{"formula": "zinc-blende GaP", "sg": "F-43m", "case": "Mg on Ga's site next to Zn on Ga's site, charge -1, spin 1/2, about Cs symmetry, nucleus: P with 4 Ga at 2.35 to 2.37 Å, 3.73 Å from the atom with the most spin, mean of 2 alike", "xc": "r2SCAN on HSE06 geometries", "remark": "probably depends on the cell's size; the isotropic part lacks core polarization", "isotropic ³¹P hyperfine coupling constant [MHz]": 14.7, "dipolar ³¹P hyperfine coupling T (A∥ = A_iso + 2T) [MHz]": 11.7}
{"formula": "4H-silicon carbide", "case": "P dopant on a Si site paired with a C-on-Si antisite defect (P_Si–C_Si), 4H polytype, charge 0, spin 1/2, on the quasi-cubic site of Si and the quasi-cubic site of Si, about C1 symmetry, nucleus: P with 4 C at 1.71 to 1.84 Å, part of the defect, 3.53 Å from the atom with the most spin", "xc": "PBEsol on HSE06 geometries", "remark": "this charge is never the stable one; the isotropic part lacks core polarization; in a test radical the isotropic part was over 25% off the all-electron value", "isotropic ³¹P hyperfine coupling constant [MHz]": -6.93, "dipolar ³¹P hyperfine coupling T (A∥ = A_iso + 2T) [MHz]": -0.49}
{"formula": "hafnon (hafnium silicate)", "case": "P dopant on a Si site paired with a B dopant on a Si site (P_Si–B_Si), charge +1, spin 1/2, about Cs symmetry, nucleus: P with 4 O at 1.54 Å, part of the defect, 5.03 Å from the atom with the most spin", "xc": "r2SCAN on HSE06 geometries", "remark": "the isotropic part lacks core polarization", "isotropic ³¹P hyperfine coupling constant [MHz]": -0.18, "dipolar ³¹P hyperfine coupling T (A∥ = A_iso + 2T) [MHz]": 0.26}
{"formula": "zinc-blende InP", "sg": "F-43m", "case": "vacancy of In next to interstitial H, charge -1, spin 1/2, about Cs symmetry, nucleus: P with 3 In at 2.56 Å, with the most spin", "xc": "PBEsol on HSE06 geometries", "remark": "the isotropic part lacks core polarization; in a test radical the isotropic part was over 25% off the all-electron value", "isotropic ³¹P hyperfine coupling constant [MHz]": 205, "dipolar ³¹P hyperfine coupling T (A∥ = A_iso + 2T) [MHz]": 177}